compound	symmetry	case	theory	remark	result
Si substituting for Co at the coincidence interface of Si-terminated CoSi2(111) with Si-terminated 3C-SiC(111)	-	most stable site, one antisite atom per 1.10 nm², matched at 9:13 surface cells, rotated by 13.9°, SiC strained by 1.5% and 1.5%	r2SCAN meta-GGA	an idealized interface, with no sites tried inside the SiC	minimum Si-Si interatomic distance measured from the antisite atom 2.35 Å; Bader partial charge of the Si antisite defect atom -0.70 e; volume of the Voronoi polyhedron around the Si antisite atom 13.5 Å³
Cl migration along a Σ3 [1-10](112) symmetric tilt boundary of bcc-Mo	-	-	r2SCAN meta-GGA	this method missed its lab check	chlorine interstitial or interstitialcy migration barrier in the [1-10] direction 1.14 eV; chlorine interstitial or interstitialcy migration barrier in the [11-1] direction 1.17 eV
diamond cubic Si	Fd-3m	Zn on Si's site, charge -1, spin 1/2, about Cs symmetry, nucleus: Si with 3 Si at 2.33 to 2.36 Å and 1 Zn at 2.36 Å, 3.87 Å from the atom with the most spin, mean of 2 alike	HSE06 hybrid DFT	-	spin density integrated over the atom's Voronoi cell 0.039 electrons; s-orbital spin population in the atom's PAW sphere 0.002 electrons; p contribution to the site's PAW-sphere spin magnetisation 0.015 electrons; d contribution to the site's PAW-sphere spin magnetisation 0.002 electrons
gaseous MoCpMe(CO)	-	name: carbonyl(cyclopentadienyl)(methyl)molybdenum	ωB97M-V//ωB97X-D3(BJ)	a ground state's spin is unsure	Mo 4d contribution to the orbital from which the electron is removed in vertical ionisation 69 %; C 2p contribution to the orbital from which the electron is removed in vertical ionisation 19 %; O 2p contribution to the orbital from which the electron is removed in vertical ionisation 10 %; r.m.s. radius of the orbital that loses an electron on vertical ionisation 1.7 Å
the fcc Ir(111) / Si-terminated fluorite CoSi2(111) junction	-	listed from the bottom up, matched at 13:7 surface cells, strained by up to 0.7%, each crystal's close-packed rows turned from the last one's by 5°	r2SCAN + Landauer transport	this method missed its lab check on sharp joins of pure metals; an idealized interface	specific resistance 1.44 fΩ m²; average electron reflection coefficient, incident from the bottom Ir 76.8 %; R̄ for electrons incident from the upper CoSi2 47.6 %; areal Landauer conductance 0.4324 ×10¹⁵ S/m²
antiparallel ZrSe2 bilayer undergoing an interlayer translation from the AbC AcB to the AbC BaC registry	-	under a normal load of 1 GPa, stacking sequence read from the bottom, uppercase = anion	r2SCAN+rVV10	this method missed its lab check	width of a shear domain wall in the Frenkel–Kontorova model 3.76 nm
CuAl2	I4/mcm	Zn migration by the vacancy mechanism, on Al's site, paired with a vacancy of Al, rich limits set by the pure elements or spontaneous vacancies, ignoring other compounds	optB86b-vdW on r2SCAN geometries	the same calculation in r2SCAN missed its lab check; diffusion in real samples may be far faster	Cu-rich activation energy for diffusion via equilibrium vacancies 1.65 eV; Al-rich activation energy for diffusion via equilibrium vacancies 1.89 eV
gas-phase dissociative electron attachment e⁻ + MoCl4(PMe3)2 → MoCl3(PMe3)2⁻ + Cl	-	-	B2GP-PLYP-D3(BJ)//ωB97X-D3(BJ)	not checked against measurements	thermodynamic energy threshold E_thr at 0 K 1.53 eV
loss of CH2 from C2H3F to give CHF in the gas phase	-	parent molecule: fluoroethylene	B2GP-PLYP-D3(BJ)//ωB97X-D3(BJ)	not checked against measurements	bond cleavage energy at 0 K 6.96 eV
InGaZnO4 (amorphous, quench rate = 3 K/ps)	-	O atom (bonded to 2 In and 2 Zn; 2.92 Å from the defect) at interstitial H (charge -1; as a hydroxyl; nearest metals Zn at 2.3 Å, Ga at 2.3 Å, In at 2.5 Å, Ga at 2.8 Å and In at 2.8 Å)	LAK on r2SCAN geometries	such values missed their lab check; a learned potential made the glass; it may ionize in a larger cell; metals trap two of the electrons, and in HSE06 such forms are almost never as stable as charge +1	¹⁷O quadrupolar coupling constant C_Q -1.97 MHz
monoclinic HfO2	P21/c	interstitial Ni, charge -1, spin 1/2, about C1 symmetry, nucleus: Hf with 7 O at 2.06 to 2.32 Å and 1 Ni at 2.56 Å, 2.56 Å from the atom with the most spin	r2SCAN on HSE06 geometries	hardly checked against measurements for such a metal; this charge is never the stable one; the orbital term is left out, and may be large; the isotropic part lacks core polarization	¹⁷⁷Hf isotropic hyperfine parameter a_iso 24.8 MHz; ¹⁷⁷Hf dipolar HFC A_dip (A∥ = A_iso + 2A_dip) 4.36 MHz
Ca-Rh-In compound CaRhIn	Pnma, no. 62	at the r2SCAN equilibrium geometry, lattice constants ordered b < a < c	LAK + Boltzmann transport with a constant mean free path	the same calculation in r2SCAN missed its lab check	effective carrier density derived from the magnitude of the averaged Hall coefficient at 295 K 2.09 ×10²² cm⁻³; μ_H(295 K) per nm of mean free path 2.00 cm2/V·s
Cu-Al compound CuAl	C2/m, no. 12	(111) surface, outer planes as cut: Cu/Al/Al/Cu2 at depths of 0.0/0.7/0.8/1.1 Å, axes: 12.1 × 4.1 × 6.9 Å	r2SCAN+rVV10//rev-vdW-DF2	not checked against measurements	electron work function 4.48 eV
HN(CH3)2* → N(CH3)2* + H* on C49 TiSi2(021) (Si-terminated, a < c < b setting)	-	-	harmonic transition-state theory on optB88-vdW//rev-vdW-DF2	the same calculation in rev-vdW-DF2 missed its lab check on barriers	log10 of the forward rate constant in s⁻¹ at 200 °C 4.4; log10 of the forward rate constant in s⁻¹ at 300 °C 5.9; log10 of the forward rate constant in s⁻¹ at 400 °C 6.9; log10 of the reverse rate constant in s⁻¹ at 300 °C, per site at unit coverages 1.2; log10 of the reaction probability per gas-surface collision at 300 °C -1.7
atomic Co adsorbed on Co/Si-terminated CoSi(100) precovered with 15.4 Si per nm²	-	periodic surface cell of 1.17 square nanometres	rev-vdW-DF2	the surface itself rearranges; the layer rearranges into a higher form than its reference, and a lower one may exist	shortest Co-Si distance (adsorbate Co, surface Si) 2.24 Å; shortest adsorbate-surface Co-Co bond length 2.67 Å
single Mg atom on freestanding pristine monolayer GaS	-	-	HSE06+rVV10 on r2SCAN+rVV10 geometries	not checked against measurements	activation energy for penetration of the sheet from the site where it lands 1.85 eV